DFT results

Calculations on Ba2Lu2O5 (Ima2) with PBEsol yield a bulk modulus B0 of 98 GPa.

Calculations on NbMn (Pm-3m) with PET-OMat-S (machine-learned potential) yield a bulk modulus B0 of 208 GPa.

With r2SCAN, we obtain for Au₅Ni (#123) a bulk modulus B0 of 161 GPa.

Calculations on Ca₂TeH₂ (#139) with PET-MAD-S 1.6 (machine-learned potential) yield a bulk modulus B0 of 42 GPa.

Calculations on Pt₂Cu₃ (#166) with SevenNet-l3i5 (machine-learned potential) yield a bulk modulus B0 of 188 GPa.

Calculations on Co₃AgC (#221) with PBEsol yield a bulk modulus B0 of 235 GPa.

Calculations on TiV₂N (#129) with PBEsol yield a bulk modulus B0 of 229 GPa.

With SevenNet-0 (machine-learned potential), we obtain for KLi₂Bi (#59) a bulk modulus B0 of 18 GPa.